Calculated properties

Calculations on Li2NbBiO6 in R-3, #148 (uniaxial [0001] strain of +3%) with PBE0@PBE yield a calculated VBM–CBM gap of 3.32 eV.

With HSE06@PBE, we obtain for a 2D slab of indium(II) selenide a calculated VBM–CBM gap of 2.39 eV.

With rev-vdW-DF2, we obtain for germanane (germanium monohydride) in P-3m1, #164 a calculated VBM–CBM gap of 0.72 eV.

Calculations on Pb2ZrSnO6 in I4mm, #107 (same cell size and shape as Pb2ZrTiO6) with PBEsol yield a calculated VBM–CBM gap of 2.35 eV.

Calculations on Al3AsSb2 in P3m1 (+1.5% uniaxial strain along [11-20]) with LDA (remark: doubtful: the gap is so narrow that the bands may be crossed or inverted) yield a calculated VBM–CBM gap of 0.03 eV.

With LDA, we obtain for WMo3Te8 in Pm (at 8 GPa) a calculated VBM–CBM gap of 0.00 eV.

With PBE, we obtain for In3GaTe4 in P3m1 (-3% biaxial strain in the (0001) plane) a calculated VBM–CBM gap of 0.73 eV.

With SCAN, we obtain for Zn3SSe2 in Imm2 a calculated VBM–CBM gap of 2.04 eV.

With r²SCAN+SOC, we obtain for NiSe in P42/mmc a calculated VBM–CBM gap of 0.00 eV.

With PBEsol, we obtain for Ni2PdSn in Fm-3m, #225 a calculated VBM–CBM gap of 0.00 eV.

Calculations on hafnium chloronitride in R-3m, #166 (+1% (0001) biaxial strain) with optB88-vdW yield a calculated VBM–CBM gap of 2.21 eV. In the lab, unstrained HfNCl (β, R-3m) shows a band gap of 3.5 eV (indirect, approximate).

With HSEsol, we obtain for B2NAs in P-6m2, #187 a calculated VBM–CBM gap of 0.00 eV.

Calculations on β-trisilicon tetranitride ((0001) biaxial strain, ε∥ = +1.5%, ε⊥ = 0) with HSE06@PBE yield a calculated VBM–CBM gap of 5.77 eV. Experiment gives unstrained Si3N4 (amorphous) a band gap of 5.0 eV (stoichiometric).

Calculations on ordered In0.375Ga0.5Al0.125S in P3m1, #156 with LDA yield a calculated VBM–CBM gap of 0.99 eV.

Calculations on cubic strontium difluoride ((110) biaxial strain, ε∥ = +1.6%, ε⊥ = 0) with GW (G0W0 from PBE) yield a calculated VBM–CBM gap of 10.01 eV.

Calculations on zinc-blende aluminum monophosphide ((111) biaxial strain, ε∥ = +3%, ε⊥ = 0) with vdW-DF2 yield a calculated VBM–CBM gap of 1.93 eV. In experiments on unstrained AlP (F-43m), the band gap is 2.45 eV (300 K, indirect).

With LDA, we obtain for Hf4TiN5 in I4/mmm (+1% biaxial strain in the (001) plane, other dimensions held) a calculated VBM–CBM gap of 0.00 eV.

Calculations on ordered In0.5Al0.5N in P3m1, #156 (same cell size and shape as GaAlN2) with HSE06 yield a calculated VBM–CBM gap of 2.78 eV. In the lab, In0.5Al0.5N (alloy, wurtzite, P63mc) shows an optical gap of 2.56 eV (film, sputtered on sapphire, degenerate n-type 10^20-10^21 cm-3, Burstein-Moss shifted).

With HSE06@PBE, we obtain for YLuAl2O6 in R3, #146 a calculated VBM–CBM gap of 7.08 eV.

Calculations on ordered InGa0.5Al0.5O3 in R3, #146 with PBEsol yield a calculated VBM–CBM gap of 2.12 eV.

With HSE06@PBE, we obtain for CaMgGe in F-43m (-3% biaxial strain in the (111) plane) a calculated VBM–CBM gap of 1.05 eV.

With PBE, we obtain for IrCoSi2 in P21 (+1.2% uniaxial strain along [001]) a calculated VBM–CBM gap of 0.00 eV.

With PBE+D3(BJ), we obtain for ordered In0.5Ga0.5AlO3 in Cm, #8 (+0.75% (010) biaxial strain) a calculated VBM–CBM gap of 2.69 eV.

With revPBE, we obtain for PdO2 in P42/mnm a calculated VBM–CBM gap of 0.00 eV.